Calculated properties

[ωB97M-V/SMD//B3LYP-D4] BF₂-OSi(OH)₃ + OH⁻ reaction in water (B–O cleavage, borosilicate glass cluster model), 3 further explicit waters, etchant at 1 mol/L, an alternative to the lowest path found, associative path (remark: this method missed its lab check; rough, as a constrained structure stands in for a saddle): Gibbs energy barrier at 25 °C (largest rise from the reactants or any minimum reached first) = 98.5 kJ/mol
[ωB97M-V/SMD//B3LYP-D4] Si-Sn bond breaking by F⁻(aq) in SiGeSn modeled as a SiF₃-SnH₃ cluster, 3 further explicit waters, etchant at 1 mol/L, an alternative to the lowest path found, associative path (remark: this method missed its lab check; rough, as a constrained structure stands in for a saddle): Gibbs energy barrier at 25 °C (largest rise from the reactants or any minimum reached first) = 29.3 kJ/mol
[ωB97M-V/SMD//B3LYP-D4] aqueous cleavage of the B-N bond of B(OH)2-NHB(NH2)2 (a cluster model of boron nitride) by HF2⁻, 3 further explicit waters, etchant at 1 mol/L, associative path (remark: this method missed its lab check): Gibbs energy barrier at 25 °C (largest rise from the reactants or any minimum reached first) = 58.6 kJ/mol, log10 of the Eyring rate per bond in s⁻¹ (25 °C, 1 mol/L of etchant) = 2.5, log10 of the second-order Eyring rate constant per bond in L mol⁻¹ s⁻¹ (25 °C, dilute limit) = 2.5
[ωB97M-V/SMD//B3LYP-D4] Ge-Ge bond cleavage in GeH(OH)₂-GeH₃ (a cluster model of germanium) by HF₂⁻ in aqueous solution, 3 further explicit waters, etchant at 1 mol/L, associative path (remark: this method missed its lab check; ωB97M-V's barriers for Ge and SiGe are far above those from measured etch rates): Gibbs energy barrier at 25 °C (largest rise from the reactants or any minimum reached first) = 120.5 kJ/mol, log10 of the Eyring rate per bond in s⁻¹ (25 °C, 1 mol/L of etchant) = -8.3, log10 of the second-order Eyring rate constant per bond in L mol⁻¹ s⁻¹ (25 °C, dilute limit) = -8.3
[LC-ωPBE-D3(BJ)/SMD//B3LYP-D4] reaction of H₃PO₄ with In(OH)₂(H₂O)–OIn(OH)₂(H₂O) (model compound for In₂O₃) that cleaves the In–O linkage in aqueous solution, 3 further explicit waters, etchant at 1 mol/L, an alternative to the lowest path found, a path on which the metal first binds the new group (remark: this method missed its lab check; the metal has fewer neighbors than in many solids, so may react far more easily than its film; the metal may hold too few waters; ωB97M-V's barriers on metals are below measured ones; forms with a further bridge, which can be much lower, were left out): Gibbs energy barrier at 25 °C (largest rise from the reactants or any minimum reached first) = 40.0 kJ/mol
[r2SCAN-D4/SMD//B3LYP-D4] the aqueous cleavage of the Mo-O bond of MoO2(OH)-OMoO2OH (a cluster model of MoO3) by HF2⁻, 3 further explicit waters, etchant at 1 mol/L, a path on which the metal first binds the new group (remark: this method missed its lab check; rough, as its top isn't a saddle; the metal has fewer neighbors than in many solids, so may react far more easily than its film; the metal may hold too few waters; ωB97M-V's barriers on metals are below measured ones; forms with a further bridge, which can be much lower, were left out): Gibbs energy barrier at 25 °C (largest rise from the reactants or any minimum reached first) = 31.3 kJ/mol, log10 of the Eyring rate per bond in s⁻¹ (25 °C, 1 mol/L of etchant) = 7.3
[PBE0-D3(BJ)/SMD//B3LYP-D4] Si–H bond-breaking reaction of Si(OH)₂F-H with HF in water, 3 further explicit waters, etchant at 1 mol/L, an alternative to the lowest path found, associative path (remark: this method missed its lab check): Gibbs energy barrier at 25 °C (largest rise from the reactants or any minimum reached first) = 67.6 kJ/mol
[ωB97M-V/C-PCM//B3LYP-D4] wet-etch step in which HF in water breaks the Si-C bond of the SiC or SiCO model cluster SiF₃-CH(SiH₃)₂, 3 further explicit waters, etchant at 1 mol/L, associative path (remark: this method missed its lab check): Gibbs energy barrier at 25 °C (largest rise from the reactants or any minimum reached first) = 155.8 kJ/mol, log10 of the Eyring rate per bond in s⁻¹ (25 °C, 1 mol/L of etchant) = -14.5
[LC-ωPBE-D3(BJ)/SMD//B3LYP-D4] neutral aqueous hydrolysis of Ge(GeH₃)₂(OH)–SiH₃ (a cluster mimicking SiGe) at the Ge–Si bond, 3 further explicit waters, in pure water, direct path with no adduct (remark: this method missed its lab check; ωB97M-V's barriers for Ge and SiGe are far above those from measured etch rates): Gibbs energy barrier at 25 °C (largest rise from the reactants or any minimum reached first) = 177.2 kJ/mol, log10 of the Eyring rate per bond in s⁻¹ (25 °C, in pure water) = -18.3
[ωB97M-V/SMD//B3LYP-D4] water attack on the SiN_x model cluster Si(NH₂)F₂-NHSiH₃ in the aqueous phase with rupture of the Si–N bond, 3 further explicit waters, in pure water, an alternative to the lowest path found, associative path (remark: this method missed its lab check; the vibrations don't confirm a saddle; ωB97M-V's Si-N barriers are far below those from measured etch rates): Gibbs energy barrier at 25 °C (largest rise from the reactants or any minimum reached first) = 72.6 kJ/mol
[r2SCAN-D4/SMD//B3LYP-D4] reaction of HF with Sc(OH)₂(H₂O)–OSc(OH)₂(H₂O) (model compound for Sc₂O₃) that cleaves the Sc–O linkage in aqueous solution, 3 further explicit waters, etchant at 1 mol/L, an alternative to the lowest path found, a path on which the metal first binds the new group (remark: this method missed its lab check; the metal has fewer neighbors than in many solids, so may react far more easily than its film; the metal may hold too few waters; ωB97M-V's barriers on metals are below measured ones; forms with a further bridge, which can be much lower, were left out): Gibbs energy barrier at 25 °C (largest rise from the reactants or any minimum reached first) = 47.6 kJ/mol
[DLPNO-CCSD(T)/CBS//B3LYP-D4 plus ωB97M-V/SMD solvation] the aqueous cleavage of the Si-Si bond of SiH2(SiH3)-SiH3 (a cluster model of silicon) by HF, 3 further explicit waters, etchant at 1 mol/L, an alternative to the lowest path found, associative path (remark: this method missed its lab check): Gibbs energy barrier at 25 °C (largest rise from the reactants or any minimum reached first) = 119.7 kJ/mol
[r2SCAN-D4/SMD//B3LYP-D4] aqueous cleavage of the Si-O bond of Si(CH3)2-O in the ring Si(CH3)2O(SiH2O)2 (a cluster model of a low-k organosilicate) by HF, 3 further explicit waters, etchant at 1 mol/L, associative path (remark: this method missed its lab check): Gibbs energy barrier at 25 °C (largest rise from the reactants or any minimum reached first) = 84.4 kJ/mol, log10 of the Eyring rate per bond in s⁻¹ (25 °C, 1 mol/L of etchant) = -2.0
[PBE0-D3(BJ)/SMD//B3LYP-D4] Si-O bond breaking by OH⁻(aq) in SiO₂ modeled as a Si(OSiH₃)₂Cl-OSiH₃ cluster, 3 further explicit waters, etchant at 1 mol/L, associative path (remark: this method missed its lab check): Gibbs energy barrier at 25 °C (largest rise from the reactants or any minimum reached first) = 66.0 kJ/mol, log10 of the Eyring rate per bond in s⁻¹ (25 °C, 1 mol/L of etchant) = 1.2
[PBE0-D3(BJ)/SMD//B3LYP-D4] Ge–Si bond-breaking reaction of the SiGe model cluster GeH₂(SiH₃)-SiH₃ with HF and AcOH in water, 3 further explicit waters, etchant at 1 mol/L, its parts already together, direct path with no adduct (remark: this method missed its lab check; ωB97M-V's barriers for Ge and SiGe are far above those from measured etch rates): Gibbs energy barrier at 25 °C (largest rise from the reactants or any minimum reached first) = 167.2 kJ/mol, log10 of the Eyring rate per bond in s⁻¹ (25 °C, 1 mol/L of preassociated etchant) = -16.5
[PBE0-D3(BJ)/SMD//B3LYP-D4] aqueous cleavage of the Si-N bond of Si(SiH3)(NH2)2-NHSiH3 (a cluster model of silicon-rich nitride) by HF with H3O⁺, 3 further explicit waters, etchant at 1 mol/L, its parts already together, an alternative to the lowest path found, associative path (remark: this method missed its lab check; ωB97M-V's Si-N barriers are far below those from measured etch rates): Gibbs energy barrier at 25 °C (largest rise from the reactants or any minimum reached first) = 42.6 kJ/mol
[ωB97M-V/C-PCM//B3LYP-D4] acidic V–O hydrolysis (cluster: VO(OH)₂-OVO(OH)₂, model for: V₂O₅, etchant: aq. H₃O⁺), 3 further explicit waters, etchant at 1 mol/L, hydrolysis (remark: this method missed its lab check; probably too high, as the hydronium must stay beside the bond; the metal has fewer neighbors than in many solids, so may react far more easily than its film; the metal may hold too few waters; ωB97M-V's barriers on metals are below measured ones; forms with a further bridge, which can be much lower, were left out): Gibbs energy barrier at 25 °C (largest rise from the reactants or any minimum reached first) = 83.7 kJ/mol, log10 of the Eyring rate per bond in s⁻¹ (25 °C, 1 mol/L of etchant) = -1.9
[ωB97M-V/C-PCM//B3LYP-D4] hydrolytic cleavage of Si(CH₃)₂(OH)-OSi(OH)₃ (model cluster for low-k SiOCH) at its Si–O bond with the aid of H₃PO₄ in aqueous medium, 3 further explicit waters, etchant at 1 mol/L, associative path (remark: this method missed its lab check): Gibbs energy barrier at 25 °C (largest rise from the reactants or any minimum reached first) = 103.1 kJ/mol, log10 of the Eyring rate per bond in s⁻¹ (25 °C, 1 mol/L of etchant) = -5.3
[ωB97M-V/SMD//B3LYP-D4] hydrolysis of the Si–N linkage of the Si(OH)₂-NH moiety in a ring-shaped silicon nitride model cluster, Si(OH)₂NH(SiH₂NH), in water with H₃O⁺ acting as the acid, 3 further explicit waters, etchant at 1 mol/L, an alternative to the lowest path found, associative path (remark: this method missed its lab check; the vibrations don't confirm a saddle; ωB97M-V's Si-N barriers are far below those from measured etch rates): Gibbs energy barrier at 25 °C (largest rise from the reactants or any minimum reached first) = 10.6 kJ/mol
[ωB97M-V/C-PCM//B3LYP-D4] the aqueous cleavage of the Si-O bond of Si(OH)2-O in the ring Si(OH)2O(Si(OH)2O)2 (a cluster model of strained SiO2) by water (helped by H3PO4), 3 further explicit waters, etchant at 1 mol/L, an alternative to the lowest path found, direct path with no adduct (remark: this method missed its lab check): Gibbs energy barrier at 25 °C (largest rise from the reactants or any minimum reached first) = 89.6 kJ/mol
[LC-ωPBE-D3(BJ)/SMD//B3LYP-D4] oxidative attack of HO₂⁻ on the Si–Si bond of the SiH₂(OH)–SiH(SiH₃)₂ cluster model of Si in water, 3 further explicit waters, etchant at 1 mol/L, multistep oxidation (remark: this method missed its lab check): Gibbs energy barrier at 25 °C (largest rise from the reactants or any minimum reached first) = 41.2 kJ/mol, log10 of the Eyring rate per bond in s⁻¹ (25 °C, 1 mol/L of etchant) = 5.6
[ωB97M-V/SMD//B3LYP-D4] SiON wet-etch step in which HF₂⁻ cleaves the Si-N bond of the model cluster Si(NHSiH₃)(OSiH₃)(OH)-NHSiH₃ in water, 3 further explicit waters, etchant at 1 mol/L, an alternative to the lowest path found, associative path (remark: this method missed its lab check; ωB97M-V's Si-N barriers are far below those from measured etch rates): Gibbs energy barrier at 25 °C (largest rise from the reactants or any minimum reached first) = 43.0 kJ/mol
[PBE0-D3(BJ)/SMD//B3LYP-D4] neutral hydrolysis of the Si–C bond of the SiC or SiCO model cluster Si(CH₂SiH₃)₂(OH)-CH₂SiH₃ in water, 3 further explicit waters, in pure water, an alternative to the lowest path found, dissociative path (remark: this method missed its lab check; rough, as a constrained structure stands in for a saddle): Gibbs energy barrier at 25 °C (largest rise from the reactants or any minimum reached first) = 187.2 kJ/mol
[PBE0-D3(BJ)/SMD//B3LYP-D4] silicon–chlorine bond cleavage by HF in aqueous media on a halogen-etched silicon surface modeled as a Si(SiH₃)₃–Cl cluster, 3 further explicit waters, etchant at 1 mol/L, associative path (remark: this method missed its lab check; rough, as its top isn't a saddle; a lower path may exist): Gibbs energy barrier at 25 °C (largest rise from the reactants or any minimum reached first) = 69.2 kJ/mol, log10 of the Eyring rate per bond in s⁻¹ (25 °C, 1 mol/L of etchant) = 0.7
[LC-ωPBE-D3(BJ)/SMD//B3LYP-D4] the aqueous cleavage of the Si-C bond of Si(OH)3-CH(SiH3)2 (a cluster model of SiC or SiCO) by OH⁻, 3 further explicit waters, etchant at 1 mol/L, associative path (remark: this method missed its lab check): Gibbs energy barrier at 25 °C (largest rise from the reactants or any minimum reached first) = 87.6 kJ/mol, log10 of the Eyring rate per bond in s⁻¹ (25 °C, 1 mol/L of etchant) = -2.6
[LC-ωPBE-D3(BJ)/SMD//B3LYP-D4] the aqueous cleavage of the Ga-As bond of GaCl2(H2O)-AsH2 (a cluster model of GaAs) by HF, 3 further explicit waters, etchant at 1 mol/L, a path on which the metal first binds the new group (remark: this method missed its lab check; the metal has fewer neighbors than in many solids, so may react far more easily than its film; the metal may hold too few waters; ωB97M-V's barriers on metals are below measured ones): Gibbs energy barrier at 25 °C (largest rise from the reactants or any minimum reached first) = 35.7 kJ/mol, log10 of the Eyring rate per bond in s⁻¹ (25 °C, 1 mol/L of etchant) = 6.5
[LC-ωPBE-D3(BJ)/SMD//B3LYP-D4] oxidation of the Ga–P bond in the GaP cluster model Ga(OH)₂(H₂O)-PH₂ by HO₂⁻ in water, 3 further explicit waters, etchant at 1 mol/L, multistep oxidation (remark: this method missed its lab check; B3LYP-D4 and ωB97M-V disagree, so the saddle may be misplaced; the metal has fewer neighbors than in many solids, so may react far more easily than its film; the metal may hold too few waters; ωB97M-V's barriers on metals are below measured ones): Gibbs energy barrier at 25 °C (largest rise from the reactants or any minimum reached first) = 124.2 kJ/mol, log10 of the Eyring rate per bond in s⁻¹ (25 °C, 1 mol/L of etchant) = -9.0
[ωB97M-V/C-PCM//B3LYP-D4] V-O bond breaking by HF₂⁻(aq) in V₂O₅ modeled as a VO(OH)₂-OVO(OH)₂ cluster, 3 further explicit waters, etchant at 1 mol/L, an alternative to the lowest path found, a path on which the metal first binds the new group (remark: this method missed its lab check; the metal has fewer neighbors than in many solids, so may react far more easily than its film; the metal may hold too few waters; ωB97M-V's barriers on metals are below measured ones; forms with a further bridge, which can be much lower, were left out): Gibbs energy barrier at 25 °C (largest rise from the reactants or any minimum reached first) = 52.1 kJ/mol
[r2SCAN-D4/SMD//B3LYP-D4] attack of HF(aq) that breaks the Si–N bond of Si(NHSiH₃)(OH)₂-NHSiH₃ (a cluster representing silicon nitride), 3 further explicit waters, etchant at 1 mol/L, associative path (remark: this method missed its lab check; another path, with a much lower barrier, may be taken instead; ωB97M-V's Si-N barriers are far below those from measured etch rates): Gibbs energy barrier at 25 °C (largest rise from the reactants or any minimum reached first) = 49.1 kJ/mol, log10 of the Eyring rate per bond in s⁻¹ (25 °C, 1 mol/L of etchant) = 4.2
[r2SCAN-D4/SMD//B3LYP-D4] oxidative reaction of CH3C(O)OOH with the Si–H bond of Si(SiH₃)₂(OH)–H (a molecular model of silicon) in aqueous medium, 3 further explicit waters, etchant at 1 mol/L, multistep oxidation (remark: this method missed its lab check): Gibbs energy barrier at 25 °C (largest rise from the reactants or any minimum reached first) = 73.7 kJ/mol, log10 of the Eyring rate per bond in s⁻¹ (25 °C, 1 mol/L of etchant) = -0.1
[ωB97M-V/C-PCM//B3LYP-D4] neutral aqueous hydrolysis of Si(OH)₃–OSiH₃ (a cluster mimicking SiO₂) at the Si–O bond, 3 further explicit waters, in pure water, an alternative to the lowest path found, associative path (remark: this method missed its lab check): Gibbs energy barrier at 25 °C (largest rise from the reactants or any minimum reached first) = 92.6 kJ/mol
[r2SCAN-D4/SMD//B3LYP-D4] reaction of H₃PO₄ with Ga(OH)₂(H₂O)–AsH₂ (model compound for GaAs) that cleaves the Ga–As linkage in aqueous solution, 3 further explicit waters, etchant at 1 mol/L, a path on which the metal first binds the new group (remark: this method missed its lab check; the metal has fewer neighbors than in many solids, so may react far more easily than its film; the metal may hold too few waters; ωB97M-V's barriers on metals are below measured ones): Gibbs energy barrier at 25 °C (largest rise from the reactants or any minimum reached first) = 58.8 kJ/mol, log10 of the Eyring rate per bond in s⁻¹ (25 °C, 1 mol/L of etchant) = 2.5